Within optB88-vdW, SrAgZn in P4/nmm, tetragonal is found to have a density of states within about 0.2 eV of the Fermi level of 0.564 states/eV per atom.
Within DFT (PBEsol), MgSc2SnO6 in R3, rhombohedral (under 12 GPa) is found to have a volume of 10.7 Å³/atom.
Cs2MnI5Br in I4mm, tetragonal was studied in HSE06 hybrid DFT, where its formation energy equals -1.12 eV/atom.
Within r2SCAN meta-GGA, TiSi in P4/mmm, tetragonal is found to have a density of states within about 0.2 eV of the Fermi level of 0.916 states/eV per atom.
Cd2Be2SSe3 in Amm2, orthorhombic was studied in r2SCAN meta-GGA, where its formation energy equals -0.81 eV/atom.
Within DFT (PBEsol), KBe2BO3F2 in R32, rhombohedral (-2.25% (10-10) biaxial strain, out-of-plane dimension fixed) (remark: without LO-TO splitting) is found to have a highest zone-center phonon frequency of 1339 cm-1.
Ba4SbTe2I in I4/mmm, tetragonal was studied in r2SCAN+D3(BJ), where its formation energy equals -1.94 eV/atom.
YSc3In2N6 in P3m1, trigonal (+1.5% equibiaxial strain in (10-10)) was studied in r2SCAN+D3(BJ)-ATM+SOC, where its calculated band gap equals 0.83 eV.
Within WC, L12 MnPt3 (-1.6% equibiaxial strain in (110)) is found to have a density of states within about 0.2 eV of the Fermi level of 0.809 states/eV per atom, a mean Fermi velocity of 4.060 10⁵ m/s, a spin polarisation near the Fermi level of 27.03 % and a largest spin moment on one atom of 3.738 μB. When unstrained MnPt3 (Cu3Au type, Pm-3m) is measured, the ordered moment is 3.6 μB (for Mn, 77 K, neutron diffraction and magnetization).
Within r2SCAN+D3(BJ), Se in P3121 (+2.25% shear strain between [11-20] and [0001]) (remark: without LO-TO splitting) is found to have a highest zone-center phonon frequency of 234 cm-1. Experiment gives unstrained Se (trigonal, P3121) a highest zone-centre phonon of 237 cm⁻¹ (A1 mode, Raman scattering).
Within DFT (PBEsol), AlBN2 in P-4m2, tetragonal is found to have a formation energy of -1.09 eV/atom.
Within HSE06 hybrid DFT, In2AlGaO4 in C2 (remark: doubtful: it includes the strain energy of another functional's geometry) is found to have a formation energy of -1.62 eV/atom.
Within optB88-vdW, TaPt6Si4 in P-6m2, hexagonal is found to have a formation energy of -0.46 eV/atom.
Si3GeTe4I4 in P1 (-1.5% biaxial strain in the (010) plane) was studied in r2SCAN+D3(BJ) (remark: without LO-TO splitting), where its highest zone-center phonon frequency equals 487 cm-1.
ZnNi5V4O16 in C2/m was studied in PBEsol+DMFT, where its calculated band gap equals 3.01 eV.
MgZn2SeTe2 in P3m1 was studied in PBEsol+U, where its calculated band gap equals 0.83 eV.
Within SevenNet-l3i5 (machine-learned potential), Be2Al2Si2P5N in P1, triclinic (under uniaxial strain of -2.4% in the [100] direction) is found to have a volume of 15.8 Å³/atom.
Y2BiO2 in I4/mmm, tetragonal (uniaxial ε_[100] = +4.5%, ε_⊥ = 0) was studied in HSE06 hybrid DFT (remark: doubtful), where its energy relative to the unstrained cell equals 16.36 meV/atom.
CsCl-type CoSi (uniaxial ε_[001] = +1%, ε_⊥ = 0) was studied in r2SCAN meta-GGA, where its net magnetic moment equals 0.47 μB/atom.
Within DFT (PBEsol), Zn2GeO4 in Cmmm, orthorhombic (lattice fixed to that of Zn2SnO4) is found to have a lowest optical phonon at the zone centre (negative if imaginary) of -67.68 cm⁻¹.
Sc4Sb3S in Cmmm was studied in DFT (PBEsol), where its bulk modulus equals 78 GPa.
Within r2SCAN meta-GGA, Cu2O in P4_32_12, tetragonal is found to have a mean distance to the nearest neighbour of 1.855 Å, a lattice constant a of 3.709 Å and a shortest distance from Cu to another atom of 1.855 Å.
Within DFT-LDA, K3NbO4 in Imm2 is found to have a volume of 20.1 Å³/atom.
Within r2SCAN meta-GGA, Ti3Ru2Ir in P4/mmm, tetragonal is found to have a lattice constant a of 3.086 Å, a lattice constant c of 9.165 Å, a density of 10.23 g/cm³ and a mean distance to the nearest neighbour of 2.652 Å.
Within DFT-LDA, KC4N3 in P-1, triclinic (remark: doubtful: it includes the strain energy of another functional's geometry) is found to have a formation energy of 0.10 eV/atom.
Within r2SCAN meta-GGA, SrMg2O3 in Immm, orthorhombic is found to have a calculated smallest direct gap of 4.086 eV.
Within r2SCAN+D3(BJ)-ATM, Cs2RbIrH6 in Fm-3m is found to have a volume of 17.5 Å³/atom.
Within rSCAN, HfS2 in Pbcn is found to have a volume of 21.8 Å³/atom.
SrMgAu2 in P4/mmm, tetragonal (lattice fixed to that of CaMgAu2) was studied in r2SCAN meta-GGA, where its density of states within about 0.2 eV of the Fermi level equals 0.427 states/eV per atom, its Drude plasma energy (mean over directions) equals 6.844 eV, its Drude plasma energy (in the basal plane) equals 6.901 eV, its Drude plasma energy (along c) equals 6.729 eV, its resistivity times mean free path, ρλ (mean over directions) equals 10.14 10⁻¹⁶ Ω m² and its resistivity times mean free path, ρλ (in the basal plane) equals 10.51 10⁻¹⁶ Ω m².
Ca2C3 in C2/m was studied in HISS, where its calculated band gap equals 2.09 eV.
AlAsS4 in I-4, tetragonal was studied in TASK, where its calculated smallest direct gap equals 2.648 eV.
Hg4CdSe2Te3 in Imm2, orthorhombic (-0.5% equibiaxial strain in (010)) was studied in DFT (PBEsol), where its volume equals 31.9 Å³/atom.